Relaxed structures from a DFT study of the reaction SiH2Cl2* → SiH2Cl* + Cl* on Si-terminated C54-TiSi2(111) precovered with 4.4 CH3CH(CH3)O per nm²

They can include metastable forms and reference structures, such as a clean host or a free molecule. Learned potentials proposed many of the starting structures, and made any amorphous part.

A slab (C18H42O6Si48Ti24), relaxed in rev-vdW-DF2 with the first 30 atoms held:
138
Lattice="11.8869 0 0 -3.2621 11.4608 0 0 0 25" pbc="T T F"
Si 0.07 2.651 6
Si 6.014 2.651 6
Si 2.945 6.471 6
Si 8.889 6.471 6
Si -0.123 10.292 6
Si 5.82 10.292 6
Si 3.042 1.896 6.934
Si 8.986 1.896 6.934
Si -0.026 5.716 6.934
Si 5.917 5.716 6.934
Si 2.849 9.536 6.934
Si 8.792 9.536 6.934
Ti 5.072 0.384 7.256
Ti 11.016 0.384 7.256
Ti 2.004 4.204 7.256
Ti 7.947 4.204 7.256
Ti -1.065 8.024 7.256
Ti 4.879 8.024 7.256
Ti -0.968 3.448 8.19
Ti 4.975 3.448 8.19
Ti 1.907 7.269 8.19
Ti 7.85 7.269 8.19
Ti -1.162 11.089 8.19
Ti 4.782 11.089 8.19
Si 1.062 1.936 8.512
Si 7.005 1.936 8.512
Si 3.937 5.757 8.512
Si 9.88 5.757 8.512
Si 0.868 9.577 8.512
Si 6.812 9.577 8.512
Si 3.981 1.199 9.443
Si 0.95 5.035 9.447
Si 6.877 5.022 9.446
Si 3.797 8.85 9.443
Si 9.926 1.191 9.465
Si -2.119 8.852 9.459
Si 8.87 3.445 9.727
Si 2.928 3.46 9.687
Si -0.138 7.262 9.694
Si 5.776 7.276 9.737
Si 2.722 11.108 9.746
Si 8.684 11.075 9.715
Si -0.074 2.706 10.511
Si 8.754 6.539 10.53
Si 5.893 2.665 10.574
Si 5.671 10.332 10.569
Si 2.879 6.523 10.708
Si -0.222 10.37 10.676
Ti 1.782 8.81 11.041
Ti 1.959 1.206 11.052
Ti -1.083 5.005 11.091
Ti 4.896 4.951 11.056
Ti 7.937 1.183 11.197
Ti 7.728 8.855 11.169
Ti 10.937 0.419 11.865
Ti 1.947 4.244 11.859
Ti 7.823 4.22 11.891
Ti -1.13 8.073 11.853
Ti 4.896 0.346 12.004
Ti 4.723 8.011 11.987
Si 3.973 2.719 12.222
Si 9.809 2.731 12.248
Si 0.859 6.522 12.169
Si 6.774 6.538 12.171
Si 3.74 10.339 12.235
Si -2.194 10.375 12.214
Si 0.272 2.621 12.844
Si 9.118 6.397 12.863
Si 6.255 2.479 13.116
Si 6.017 10.275 13.088
Si 0.11 9.438 13.524
Si 2.943 5.609 13.662
O 3.933 7.004 13.773
O 0.743 11.022 13.787
H 5.404 8.196 14.511
H 1.689 0.709 14.638
H 4.068 1.379 14.711
H 8.162 4.441 14.715
O 6.401 2.409 14.807
H 5.934 5.692 14.807
O 6.083 10.39 14.78
H 8.415 1.928 14.943
C 3.795 0.362 15.03
H 10.845 1.186 14.973
H 2.448 3.231 14.967
H -0.383 6.897 14.979
C 4.706 7.471 14.96
H 8.142 10.202 14.997
H 9.475 8.417 15.058
O 0.232 8.883 15.091
O 2.792 5.256 15.279
C 2.339 0.338 15.445
H 3.168 8.932 15.372
C 7.657 2.483 15.526
H 0.299 4.391 15.567
C 5.526 6.356 15.583
C 7.274 10.576 15.575
C 8.111 3.926 15.688
C -0.436 7.748 15.686
H -1.245 10.79 15.732
H 2.509 11.288 15.687
C 2.411 3.959 15.8
C 10.751 0.587 15.892
C 3.796 8.21 15.913
C -1.894 8.08 15.968
H 9.12 3.957 16.133
H 6.382 6.798 16.116
C 1.497 11.371 16.106
H 2.212 0.993 16.319
C 0.99 4.013 16.337
H 7.419 4.482 16.339
H 4.941 5.76 16.29
H 9.469 7.186 16.344
H 4.428 3.436 16.418
H 11.671 0.713 16.48
H 9.909 0.974 16.48
H 3.153 7.506 16.455
H 1.202 10.406 16.533
H 0.658 3.004 16.626
H 7.036 8.694 16.645
H 4.407 8.765 16.638
H -1.962 8.866 16.736
H 7.355 0.74 16.81
H 1.303 7.034 16.777
H 4.785 0.671 16.9
C 7.473 1.828 16.89
C 3.432 3.576 16.863
C 7.116 9.768 16.855
C 0.292 7.406 16.976
H 0.932 4.663 17.221
H 6.585 2.249 17.386
H 3.139 2.641 17.362
H 6.21 10.094 17.39
H 8.345 2.037 17.529
H -0.263 6.629 17.521
H 7.98 9.925 17.518
H 3.487 4.363 17.632
H 0.355 8.298 17.618
